When EuMg2Bi2 (P-3m1) is calculated with HSE06, the electronic part of the relative permittivity (εel) is 11.5, the refractive index n is 3.38, the birefringence δ is 0.027, the reflectivity below the band gap is 0.296 and the αe is 28.5 Å³ per formula unit. We ran r²SCAN on CuScS2 (P2/m) and found that its electronic part of the relative permittivity (εel) is 9.29, its ionic dielectric constant is 9.15, its refractive index n is 3.05, its birefringence δ is 0.081, its reflectivity below the band gap is 0.256 and its αe is 12.7 Å³ per formula unit. When MnAs4S7 (C2/m) is calculated with HSE06, the electronic part of the relative permittivity (εel) is 14.2, the refractive index n is 3.77, the birefringence δ is 1.806, the reflectivity below the band gap is 0.337 and the αe is 48.7 Å³ per formula unit. As measured, K2MgF4 (I4/mmm) has a refractive index of 1.381 (in the basal plane). When K2NiF4-type K2MgF4 is calculated with r²SCAN, the electronic part of the relative permittivity (εel) is 1.96, the ionic dielectric constant is 3.96, the refractive index n is 1.40, the birefringence δ is 0.003, the reflectivity below the band gap is 0.028 and the αe is 5.97 Å³ per formula unit. In experiments on YMnO3 (hexagonal, P63cm), the refractive index is 4 (far infrared, 15 to 50 cm-1, far-infrared transmission). When perovskite yttrium manganite is calculated with HSE06, the electronic part of the relative permittivity (εel) is 4.92, the refractive index n is 2.22, the birefringence δ is 0.085, the reflectivity below the band gap is 0.143 and the αe is 7.69 Å³ per formula unit. When Sr3Ta2VO9 (P-3m1) is calculated with HSE06, the electronic part of the relative permittivity (εel) is 5.44, the refractive index n is 2.33, the birefringence δ is 0.015, the reflectivity below the band gap is 0.160 and the αe is 27.6 Å³ per formula unit. When BaFe2(P2O7)2 (C2/c) is calculated with HSE06, the electronic part of the relative permittivity (εel) is 3.07, the refractive index n is 1.75, the birefringence δ is 0.029, the reflectivity below the band gap is 0.075 and the αe is 25.7 Å³ per formula unit. When LiNbO3-type zinc metatitanate (R3c) is calculated with HSE06, the electronic part of the relative permittivity (εel) is 4.98, the refractive index n is 2.23, the birefringence δ is 0.127, the reflectivity below the band gap is 0.145 and the αe is 6.98 Å³ per formula unit. When SrV4O8 (C2/m) is calculated with HSE06, the electronic part of the relative permittivity (εel) is 4.36, the refractive index n is 2.09, the birefringence δ is 0.689, the reflectivity below the band gap is 0.124 and the αe is 22.3 Å³ per formula unit. When InRuF6 (R-3) is calculated with HSE06, the electronic part of the relative permittivity (εel) is 2.56, the refractive index n is 1.60, the birefringence δ is 0.023, the reflectivity below the band gap is 0.053 and the αe is 8.76 Å³ per formula unit. When TlCu(SeO4)(OH) (P21/m) is calculated with HSE06, the electronic part of the relative permittivity (εel) is 3.45, the refractive index n is 1.86, the birefringence δ is 0.082, the reflectivity below the band gap is 0.090 and the αe is 13.3 Å³ per formula unit. We ran r²SCAN on BaY2O4 (Cmcm) and found that its electronic part of the relative permittivity (εel) is 3.98, its ionic dielectric constant is 14.6, its refractive index n is 2.00, its birefringence δ is 0.064, its reflectivity below the band gap is 0.110 and its αe is 13.2 Å³ per formula unit. When FePdPt2O6 (Cmmm) is calculated with r²SCAN+U and HSE06, the electronic part of the relative permittivity (εel) is 7.28, the ionic dielectric constant is 3.62, the refractive index n is 2.70, the birefringence δ is 0.156, the reflectivity below the band gap is 0.211 and the αe is 18.1 Å³ per formula unit. When Sr3O2(AsO4) (Cmc21) is calculated with HSE06, the electronic part of the relative permittivity (εel) is 4.79, the refractive index n is 2.19, the birefringence δ is 1.305, the reflectivity below the band gap is 0.139 and the αe is 22.2 Å³ per formula unit. When zircon-type holmium orthovanadate is calculated with HSE06, the electronic part of the relative permittivity (εel) is 3.81, the refractive index n is 1.95, the birefringence δ is 0.178, the reflectivity below the band gap is 0.104 and the αe is 9.06 Å³ per formula unit. When 2H delafossite silver aluminate is calculated with HSE06, the electronic part of the relative permittivity (εel) is 4.89, the refractive index n is 2.21, the birefringence δ is 0.091, the reflectivity below the band gap is 0.142 and the αe is 5.93 Å³ per formula unit. We ran HSE06 on BaPtIrO6 (P312) and found that its electronic part of the relative permittivity (εel) is 6.76, its refractive index n is 2.60, its birefringence δ is 0.929, its reflectivity below the band gap is 0.198 and its αe is 21.7 Å³ per formula unit. When Co2TeO3 (C2/c) is calculated with r²SCAN+U and HSE06, the electronic part of the relative permittivity (εel) is 6.73, the ionic dielectric constant is 8.66, the refractive index n is 2.59, the birefringence δ is 0.615, the reflectivity below the band gap is 0.197 and the αe is 13.2 Å³ per formula unit. In experiments on K2ZrSi3O9 (P63/m), the refractive index is 1.658 (wadeite, single crystal, at 589 nm, along c, natural mineral, minor Ti and Na). In experiments on K2ZrSi3O9 (wadeite, P-6), the size of the birefringence is 0.03 (at 589 nm). When wadeite (K2ZrSi3O9) is calculated with r²SCAN, the electronic part of the relative permittivity (εel) is 2.71, the ionic dielectric constant is 6.29, the refractive index n is 1.65, the birefringence δ is 0.044, the reflectivity below the band gap is 0.060 and the αe is 18.4 Å³ per formula unit. We ran HSE06 on SnC2O4 (tin(II) oxalate) (C2/c) and found that its electronic part of the relative permittivity (εel) is 3.25, its refractive index n is 1.80, its birefringence δ is 0.156, its reflectivity below the band gap is 0.082 and its αe is 9.53 Å³ per formula unit. We ran HSE06 on PbHfS3 (Pnma) and found that its electronic part of the relative permittivity (εel) is 7.15, its refractive index n is 2.67, its birefringence δ is 0.240, its reflectivity below the band gap is 0.208 and its αe is 19.5 Å³ per formula unit. When MgAlO(PO4) (P21/c) is calculated with HSE06, the electronic part of the relative permittivity (εel) is 2.40, the refractive index n is 1.55, the birefringence δ is 0.015, the reflectivity below the band gap is 0.046 and the αe is 7.34 Å³ per formula unit. When GaGeSe (R-3m) is calculated with r²SCAN and r²SCAN+rVV10, the electronic part of the relative permittivity (εel) is 8.83, the ionic dielectric constant is 2.00, the refractive index n is 2.97, the birefringence δ is 0.305, the reflectivity below the band gap is 0.246 and the αe is 12.5 Å³ per formula unit. We ran r²SCAN and r²SCAN+rVV10 on Cs2Sn2O3 (Pnma) and found that its electronic part of the relative permittivity (εel) is 3.79, its ionic dielectric constant is 3.81, its refractive index n is 1.95, its birefringence δ is 0.113, its reflectivity below the band gap is 0.103 and its αe is 21.1 Å³ per formula unit.